Calculated properties

Task: estimate the rev-vdW-DF2 result for Ir(cyclo[CCH2CH2CHCHCH2CH2CH])(EtCp) adsorbed on Ir(111).
Answer: minimum Ir-Ir bond length between adsorbate and surface 2.55 angstrom, nearest-neighbour C_ads–Ir_surf distance 2.03 angstrom, longest C–C bond in the adsorbed species 1.55 angstrom and d<sub>max</sub>(Ir-C) within the adsorbate 2.22 angstrom